Compound	Symmetry	Theory	Absorption cross section per unit volume of a small sphere in water from 400 to 700 nm [μm²/μm³]	Absorption cross section per unit volume of a small sphere in water from 700 to 1350 nm [μm²/μm³]
Mn2Ni3Si	P63/mmc	r²SCAN	14	3.8
EuGe2-type CaSi<sub>2</sub>	-	r²SCAN	8.8	2.3
cubic K<sub>5</sub>(CN<sub>2</sub>)<sub>3</sub>	Im-3m	r²SCAN	0.04	0.19
hexagonal Y<sub>3</sub>Sc	P6<sub>3</sub>/mmc	r²SCAN	18	6.1
tetragonal Y<sub>2</sub>Cu<sub>4</sub>SnGe<sub>3</sub>	P-4m2	r²SCAN	14	6.0
tetragonal YRh<sub>4</sub>Ge<sub>6</sub>	I-42m	r²SCAN	9.4	4.7
orthorhombic SrIrGe<sub>2</sub>	Cmcm	r²SCAN	20	8.8
cubic NbMn<sub>4</sub>Fe	F-43m	r²SCAN	9.8	3.1
rhombohedral Li<sub>2</sub>PaPt<sub>2</sub>	R-3m	r²SCAN	15	5.8
monoclinic LaAsO	P2<sub>1</sub>/m	r²SCAN	5.0	9.4
orthorhombic IrPt<sub>2</sub>Zn<sub>3</sub>	Cmmm	r²SCAN	18	5.1
orthorhombic TiCo<sub>5</sub>	Cmmm	r²SCAN	9.0	3.7